Computed values

compound; case; theory; remark; result
V_O in a-In-Ga-Zn-O (In:Ga:Zn = 3:1:2); independent structural model 7 with 168 atoms; HSE; "a learned potential made the glass; not checked against measurements; the RPA puts such levels lower in energy"; defect level +2/0 below EC (positive = below the CBM), with each charge state at its minimum-energy site -0.66 eV
amorphous InGaZnO4 (cooled at 3 K/ps); "Zn atom (bonded to 4 O; to 5 O without the defect; 2.51 Å from the defect) at an O vacancy (charge +2; the missing O was bonded to 2 In, 1 Ga and 1 Zn; nearest metals In at 2.4 Å, In at 2.5 Å, Zn at 2.5 Å, Ga at 2.9 Å and Ga at 3.4 Å)"; r²SCAN; "such values missed their lab check; a learned potential made the glass"; "⁶⁷Zn C_Q 30.9 MHz; quadrupolar asymmetry 0.25"
gas-phase ion-pair formation e⁻ + AsH2(OMe) → AsH2⁻ + OCH3⁺ (rearranged) + e⁻; -; CCSD(T)//ωB97X-D3(BJ); not checked against measurements; Eth (thermochemical, 0 K) 8.79 eV
layered hexagonal (held flat) AlN with Mg on 4.17% of the cation sites and Ti on 4.17% of the cation sites; stress-free, one quasi-random Al44Mg2Ti2N48 cell; LDA; not checked against measurements; ΔE relative to wurtzite 138.3 meV per formula unit
bare W(110); "Si2Cl6 adsorbed on a full inhibitor layer of aniline (bound by aniline → C6H6N* + ½ H2; 2.0 per nm²), 1.48 nm² cell"; rev-vdW-DF2//r2SCAN+rVV10; not checked against measurements; adsorption energy of the intact molecule, negative when bound -2.17 eV
gas-phase silylation Cu(Me-amd) + SiH4 → Cu(SiH3) + HMe-amd; HMe-amd: N,N'-dimethylacetamidine, Me-amd: N,N'-dimethylacetamidinate; ωB97X-D3(BJ); -; "distance between the Cu and N atoms of the reacting bond in the first reactant 2.03 Å; MBO of the reacting Cu–N bond in reactant 1 0.94; atomic charge of Cu in the first reactant from Hirshfeld population analysis 0.38 e; reacting H-Si bond distance in reactant 2 1.48 Å; BO_Mayer(H–Si) of the reacting bond in reactant 2 0.96"
bare Si(100), with buckled dimers (p(2×2)); S atom (bonded to H and C, and to Si of the surface) of intact adsorbed EtSH, coverage 0.85 per nm²; PBEsol ΔSCF on r2SCAN+rVV10 geometries; "not checked against measurements; at best metastable, as a reacted form is lower"; S 2p3/2 core-level shift relative to S bonded to H and C in gas-phase ethanethiol -0.10 eV
a free-standing (001) film of 6 cation layers cut from polar orthorhombic (Pca21) HfO2; polar axis c, at +3% biaxial strain, bare, faces named by its polarization as cut; r2SCAN+rVV10; not checked against measurements; "σ11 for bulk material strained to match the film (axis 1 along the 5.17 Å in-plane cell edge, tension positive) 13.54 GPa; in-plane stress perpendicular to the 5.17 Å cell edge in the bulk crystal at the same strain (tensile positive) 11.88 GPa; magnitude of the in-plane shear component of the bulk stress tensor at the same strain (x along the 5.17 Å cell vector) 0.01 GPa"
wurtzite GaN co-doped with Ca (8.33% of cation sites) and Hf (8.33% of cation sites); single-domain, fully relaxed Ga40Ca4Hf4N48 supercell, one special quasi-random structure; HSE; the same calculation in r2SCAN+rVV10 missed its lab check; "piezoelectric charge constant d33 5.3 pm/V; piezoelectric charge constant d31 -2.3 pm/V; piezoelectric charge constant d15 -3.6 pm/V; substrate-clamped piezoelectric response d33,f along c 3.65 pm/V"
La-doped tetragonal (P42/nmc) Hf0.5Zr0.5O2 with La on 6.25% of cation sites and compensating vacancies on 1.56% of O sites; on a (001) polar-phase template at -1% epitaxial strain, in its own energetically favored orientation, one Hf15Zr15La2O63 quasirandom configuration; LDA; not checked against measurements; average high-frequency dielectric constant ε∞ 5.35
α-quartz SiO2(0001) with 9.7 geminal silanols per nm², after adsorbing 5.6 HF per nm²; removal of one surface atom as H2O(g), 1.44 nm² cell; rev-vdW-DF2//r2SCAN+rVV10; "not checked against measurements; an upper bound"; minimum removal energy over the sites sampled, any ligands coming from the surface 0.63 eV
zircon-type HfSiO4; P_Si, M_tot = 1 μ_B at q = 0, M_tot = 0 μ_B at q = -1; HISS; "one charge is never the lowest (negative U); it has rearranged away from the named sites; one vibration describes it poorly; such values missed their lab check"; "S (q = 0, from the q = -1 geometry) 47; effective vibrational quantum ħΩ at charge 0 along the generalized coordinate Q between charge states 0 and -1 68 meV; S (q = -1, from the q = 0 geometry) 48; effective vibrational quantum ħΩ at charge -1 along the generalized coordinate Q between charge states 0 and -1 51 meV; PL band width W(0 K) for hole capture by the -1 state 0.58 eV"
Si(100)-(2×1) with Cl-Si-Si-Cl dimers versus OH-terminated amorphous HfO2 (6.7 groups/nm²); "initial uptake of MoO2Cl2 after the inhibitor (dimethylamino)trimethylsilane (100 Pa; a layer with a one-molecule gap in each cell wherever it stays), p_precursor = 10 Pa"; transition-state theory on rev-vdW-DF2//r2SCAN+rVV10 (no better than guessing on published processes); "this method missed its lab check on sticking probabilities; first steps on ideal surfaces, not a film's selectivity; one patch of a glass that a learned potential made; the limits are for a further step that takes 1 s or no time; this approach missed its lab check on selectivity"; "decadic logarithm of the rate of uptake on Cl-terminated Si normalised to that on HfO2 (lower bound, 250 °C) -14.7; high end of the range of log10(rate of uptake on Si with Cl termination / rate on HfO2) at 250 °C -7.7"
the reaction Ti(NH3)I* → Ti(NH2)(HI)* on N/Ti-terminated TiN(100); -; RPBE//rev-vdW-DF2; the barrier may be too low, as DFT didn't follow the whole path; Ea from the adsorbed reactant 2.19 eV
Ru(0001) slab, initially bare, with F surface coverage of 7.9 atoms per square nanometre; cell area 0.76 nm²; r2SCAN+rVV10; from a provisional projection; "mean ICOHP in the starting surface of the ruthenium–ruthenium back bonds that remain intact, surface Ru subsequently bonded to 1 added F -1.57 eV; post-modification mean ICOHP of surviving Ru-Ru back bonds at surface Ru bonded to 1 added F -1.49 eV"
gas-phase dissociative electron attachment e⁻ + ZnCl(OPh) → Zn(OPh) + Cl⁻; -; B2GP-PLYP-D3(BJ)//ωB97X-D3(BJ); not checked against measurements; Eth (thermochemical, 0 K) 0.86 eV